Simulation summary

tetragonal manganese cobalt gallium nitride (MnCo<sub>2</sub>GaN) in P4/mmm; r²SCAN; relative change in magnetic moment per unit volumetric strain, (dM/M)/(dV/V): 1.03; modulus of hydrostatic compression: 187 GPa
tetragonal barium zirconium sulfide (Ba<sub>2</sub>ZrS<sub>4</sub>) in I4/mmm; GW (G0W0 from r2SCAN); theoretical direct gap E<sub>g</sub>^dir: 1.97 eV; spectral weight of the quasiparticle peak at the VBM: 0.74; QP weight at the CBM: 0.77; theoretical E<sub>g</sub>^SOC: 1.77 eV; theoretical direct gap E<sub>g</sub>,dir with spin-orbit coupling included: 1.93 eV
monoclinic tin vanadium selenide (SnVSe<sub>4</sub>) in C2/m; r2SCAN+rVV10; average partial charge on tin by Bader partitioning: 1.31 e; average partial charge on vanadium by Bader partitioning: 1.44 e; average partial charge on selenium by Bader partitioning: -0.69 e
ScZn5 in C2/m; r²SCAN; 3d orbital population per Sc atom (occupied states): 2.5; E<sub>F</sub>-referenced center of mass of the occupied Sc 3d partial DOS: -1.80 eV; 3d orbital population per Zn atom (occupied states): 10; E<sub>F</sub>-referenced center of mass of the occupied Zn 3d partial DOS: -7.59 eV
monoclinic thallium calcium neptunium selenide (Tl<sub>3</sub>Ca<sub>2</sub>NpSe<sub>6</sub>) in C2/m; r2SCAN+rVV10; mean Tl Bader volume: 30.3 Å3; mean Ca Bader volume: 14.1 Å3; mean Np Bader volume: 19.6 Å3; mean Se Bader volume: 34.3 Å3
rhombohedral Au<sub>4</sub>InGa<sub>2</sub> intermetallic in R-3m; r²SCAN; spectral reflectance R(λ) at 450 nm: 81 %; spectral reflectance R(λ) at 550 nm: 79 %; spectral reflectance R(λ) at 633 nm: 80 %; spectral reflectance R(λ) at 650 nm: 80 %
hexagonal Sc<sub>3</sub>Ru<sub>3</sub>As<sub>2</sub>P in P-62m; r²SCAN; mean Sc Bader volume: 10.2 Å3; mean Ru Bader volume: 18.1 Å3; mean As Bader volume: 21.1 Å3; mean P Bader volume: 14.0 Å3
Mn3Ga2Al2 in C2/m; r²SCAN; elastic shear modulus: 71.1 GPa; elastic modulus (E): 172 GPa; Poisson's ratio ν: 0.21; mass per unit volume: 6.01 g/cm^3; modulus of hydrostatic compression: 99.0 GPa; universal anisotropy factor A<sub>U</sub>: 0.59